Q: What does HSE06 on r²SCAN geometries give for an O atom (bonded to 2 In and 2 Zn; 3.42 Å from the defect) at interstitial H (charge +1; as a hydroxyl; nearest metals Ga at 2.3 Å, Ga at 2.5 Å, In at 3.2 Å, Ga at 3.4 Å and In at 3.5 Å) in a-InGaZnO4 cooled at a rate of 270 × 10¹² K/s (remark: such values missed their lab check; a learned potential made the glass; includes a lasting rearrangement of the glass)?
A: The C_Q (e²qQ/h) of ¹⁷O is 3.19 MHz.